DFT results

Formula; Symmetry; Functional; Remark; Formation energy from the elements [eV/atom]
Ta3Mo5; P4mm; DFT-LDA; doubtful: it includes the strain energy of another functional's geometry; -0.1
TlPS2Se2; P1; HSE; -; -0.2
SnSi2C3; Imm2; PET-OMAD-S (machine-learned potential); -; 0.1
Cd2YPO6; R-3; r²SCAN; -; -2.2
LiPdAu6; I4/mmm; GGA-PBEsol; -; -0.2
MgTl2SiTe4; I-42m; SCAN+rVV10; -; -0.4
K2Na2Cu4TeSe3; Cm; PET-OMAD-S+D3(BJ) (machine-learned potential); -; -0.6
MgCd2ZnTe4; R3m; MACE-MPA-0 (machine-learned potential); -; -0.6